First-principles data

[r2SCAN] cubic SrVO3(110) surface: surface energy per unit area = 1.31 J m⁻²
[r2SCAN] tetragonal Ga2SiS(101) surface [No. 122]: surface energy per unit area = 0.83 J m⁻²
[r2SCAN] tetragonal platinum sulfide PtS(100) surface [No. 131]: surface energy per unit area = 1.10 J m⁻²
[r2SCAN] orthorhombic Th3GeSi(021) surface [No. 65]: surface energy per unit area = 1.36 J m⁻²